Simulation summary

We ran HSE06 + spin-orbit coupling on conduction electrons in BaCu2GeS4 [P3_121] and found that its highest power factor over relaxation time (300 K) is 7.9 ×10¹⁰ W/(m K² s), its highest power factor over relaxation time (600 K) is 18 ×10¹⁰ W/(m K² s) and its highest power factor over relaxation time (900 K) is 25 ×10¹⁰ W/(m K² s).
When CaBi2SnO8 [Cmmm] (temperature: 300 K) is calculated with r2SCAN, the frequency below which heat is carried in 100 nm grains (50%) is 79 cm-1 and the frequency below which heat is carried in 100 nm grains (90%) is 204 cm-1.
We ran r²SCAN+rVV10 on ZrSeS [P3m1] (temperature: 600 K) and found that its lattice thermal conductivity (a) is 5.8 W/(m K), its lattice thermal conductivity (b) is 5.8 W/(m K) and its lattice thermal conductivity (c) is 1.4 W/(m K).
When copper metagermanate [R-3] is calculated with r2SCAN, the mean phonon frequency (Cu) is 220 cm-1, the mean phonon frequency (Ge) is 297 cm-1 and the mean phonon frequency (O) is 482 cm-1.